First-principles data

NiAgF6 (P-1) by r2SCAN+U+rVV10 -> ρ 4.98 g/cm³, decomposition energy (negative if stable) 28 meV/atom